Simulation summary

compound; space group; method; result
Dy2Ni2In; Cmmm; r2SCAN; bulk modulus B 86 GPa
CN₂O₃Sc₆; C2/m, no. 12; r2SCAN; "interband imaginary permittivity ε″ at 0.5 eV 1.3; interband imaginary permittivity ε″ at 0.75 eV 0.39; interband imaginary permittivity ε″ at 1 eV 0.24; interband imaginary permittivity ε″ at 1.25 eV 0.19; interband imaginary permittivity ε″ at 1.5 eV 0.46; interband imaginary permittivity ε″ at 2 eV 0.63"
C₁₀H₉Cl₂HgN₃; P-1, no. 2; r2SCAN+SOC; "hole-band spin splitting 0.00 meV; VB spin-splitting coefficient α 0.00 eV Å; conduction band spin-splitting energy 0.00 meV; linear spin-splitting coefficient of the conduction band 0.00 eV Å"
LaInAl; Immm; r2SCAN; "400–700 nm absorption cross section per volume of a sphere in water in the small-particle limit 15 μm²/μm³; 700–1350 nm absorption cross section per volume of a sphere in water in the small-particle limit 5.2 μm²/μm³"